DFT results

Within r2SCAN, the C_O–Ga_Zr complex in monoclinic ZrO₂ (minimum-energy configuration at every charge state) (remark: the supercell may bias an open shell's anisotropy; not checked against measurements) is found to have a sensitivity of the defect formation energy to biaxial tensile strain in the (001) plane, charge state +2, electron chemical potential at the VBM of -140 meV/% and a dE^f/dε under [100] uniaxial tension, charge state +2, E_F = E_V of -52 meV/%.
The Al_Hf–W_Hf complex in ordered Hf₀.₅Zr₀.₅O₂ [Pc] (chemically ordered alloy, most stable configuration at every charge state) was studied in r2SCAN (remark: the supercell may bias an open shell's anisotropy; not checked against measurements), where its slope of the defect formation energy versus biaxial strain in the (001) plane (tensile positive) for charge state 0 equals 90 meV/% and its strain derivative of the defect formation energy under uniaxial tension along [100], charge state 0 equals -7 meV/%.
Within DD-r2SCAN, Si on Hf's site next to Si on Hf's site in monoclinic HfO2 [P21/c] (in its lowest form at each charge) (remark: the supercell may bias an open shell's anisotropy; not checked against measurements) is found to have a sensitivity of the defect formation energy to biaxial tensile strain in the (001) plane, charge state +1, electron chemical potential at the VBM of 146 meV/% and a dE^f/dε under [100] uniaxial tension, charge state +1, E_F = E_V of 0 meV/%.
Mg on Si's site next to interstitial F in alpha-quartz SiO2 [P3221] (in its lowest form at each charge) was studied in r2SCAN (remark: the supercell may bias an open shell's anisotropy; not checked against measurements), where its sensitivity of the defect formation energy to biaxial tensile strain in the (001) plane, charge state -2, electron chemical potential at the VBM equals -101 meV/%, its dE_f/dε for uniaxial stress ∥ [100] (ε > 0 in tension, q = -2, E_F = E_VBM, min. over orientations) equals -78 meV/% and its strain coefficient of the formation energy (tension positive) for uniaxial loading along [100] with free lateral relaxation, most positive over orientations, charge -2, Fermi level at E_V equals -21 meV/%.
Within DD-r2SCAN, the Li_Ga–Zr_Ga complex in monoclinic Ga₂O₃ (minimum-energy configuration at every charge state) (remark: the supercell may bias an open shell's anisotropy; not checked against measurements) is found to have a sensitivity of the defect formation energy to biaxial tensile strain in the (001) plane, charge state +1, electron chemical potential at the VBM of -200 meV/% and a dE^f/dε under [100] uniaxial tension, charge state +1, E_F = E_V of -62 meV/%.
Within HSE06, the Al_Y–N_O complex in cubic Y₂O₃ [Ia3̄] (minimum-energy configuration at every charge state) (remark: the supercell may bias an open shell's anisotropy; not checked against measurements) is found to have a minimum dE_f/dε over defect orientations for biaxial tensile strain in the (001) plane, q = +2, E_F at the VBM of -9 meV/%, a (dE_f/dε_∥)_max over orientations, (001) biaxial strain, tension positive, q = +2, E_F = E_VBM of 70 meV/%, a dE_f/dε for uniaxial stress ∥ [110] (ε > 0 in tension, q = +2, E_F = E_VBM, min. over orientations) of -48 meV/% and a strain coefficient of the formation energy (tension positive) for uniaxial loading along [110] with free lateral relaxation, most positive over orientations, charge +2, Fermi level at E_V of 104 meV/%.
The Al_Si–N_O complex in sinoite (Si₂N₂O) (minimum-energy configuration at every charge state) was studied in DD-r2SCAN (remark: the pair may not be bound; the supercell may bias an open shell's anisotropy; not checked against measurements), where its sensitivity of the defect formation energy to biaxial tensile strain in the (001) plane, charge state -1, electron chemical potential at the VBM equals -201 meV/% and its dE^f/dε under [100] uniaxial tension, charge state -1, E_F = E_V equals -100 meV/%.
A Re_Al center in α-Al₂O₃ [R3̄c] (minimum-energy configuration at every charge state) was studied in r2SCAN (remark: the supercell may bias an open shell's anisotropy; not checked against measurements), where its slope of the defect formation energy versus biaxial strain in the (001) plane (tensile positive) for charge state 0 equals -222 meV/%, its rate of change of the formation energy with uniaxial-stress tensile strain along [100], q = 0, lowest value over orientations equals -86 meV/% and its highest slope of formation energy vs. tensile strain among defect orientations, uniaxial stress along [100], charge 0 equals -68 meV/%.